Calculated properties

- Hf5Si3 (I4/mcm): r2SCAN meta-GGA closest Si–Si contact distance 2.53 Å, d_NN(Hf–Si) 2.69 Å
- PbMg(BO3)2 (R-3, no. 148): r2SCAN meta-GGA d_NN(B–O) 1.38 Å, d_NN(Mg–O) 2.10 Å, d_NN(Pb–O) 2.19 Å
- MnAu4Bi (P4/mmm): r2SCAN meta-GGA closest Au–Au contact distance 2.78 Å, d_NN(Mn–Au) 2.83 Å, d_NN(Au–Bi) 3.12 Å
- BeIBr (Ima2, no. 46): r2SCAN+rVV10 d_NN(Be–Br) 2.19 Å, d_NN(Be–I) 2.42 Å
- CaAg3Zn2 (P63/mmc, no. 194): r2SCAN meta-GGA d_NN(Ag–Zn) 2.63 Å, d_NN(Ca–Ag) 3.12 Å
- Y2Pt6Ge (C2/m, no. 12): r2SCAN meta-GGA d_NN(Pt–Ge) 2.45 Å, d_NN(Y–Pt) 2.96 Å
- Cs2LiAs (Cmcm, no. 63): r2SCAN+rVV10 d_NN(Li–As) 2.47 Å, closest Cs–Cs contact distance 3.74 Å
- La3Zn4Sn4 (C2/m, no. 12): r2SCAN meta-GGA d_NN(Zn–Sn) 2.63 Å, d_NN(La–Zn) 3.11 Å
- Co2AlB2 (Cmmm, no. 65): r2SCAN meta-GGA closest B–B contact distance 1.77 Å, d_NN(Co–B) 2.10 Å, d_NN(Al–B) 2.32 Å
- ordered La2Mg0.5Zn0.5 (P4/mmm, no. 123): r2SCAN meta-GGA d_NN(La–Zn) 3.25 Å, d_NN(La–Mg) 3.43 Å
- NaCrPaS4 (Imma, no. 74): r2SCAN meta-GGA d_NN(Cr–S) 2.47 Å, d_NN(Pa–S) 2.67 Å, d_NN(Na–S) 2.68 Å
- AuGaSn (Cmc21, no. 36): r2SCAN meta-GGA d_NN(Au–Ga) 2.60 Å, d_NN(Au–Sn) 2.76 Å
- FeTiF6 (C2, no. 5): r2SCAN+U d_NN(Ti–F) 1.86 Å, d_NN(Fe–F) 2.02 Å
- Zr2Au2Ga3 (Cmcm, no. 63): r2SCAN meta-GGA closest Ga–Ga contact distance 2.52 Å, d_NN(Au–Ga) 2.62 Å, d_NN(Zr–Ga) 2.86 Å, d_NN(Zr–Au) 2.91 Å
- Cs4Cd2PbGe (Amm2, no. 38): r2SCAN meta-GGA d_NN(Cd–Ge) 2.60 Å, d_NN(Cd–Pb) 2.84 Å, closest Cs–Cs contact distance 3.93 Å, d_NN(Cs–Ge) 3.94 Å
- C6H6Cl2N2OPd (P21/c, no. 14): r2SCAN+rVV10 d_NN(O–H) 0.99 Å, d_NN(C–H) 1.08 Å, d_NN(C–N) 1.29 Å, d_NN(Pd–N) 1.98 Å, d_NN(H–Cl) 2.22 Å, d_NN(Pd–Cl) 2.30 Å